PET-OMat-S (machine-learned potential) gives In3PAsSb (space group #21) a formation energy of -0.2 eV/atom.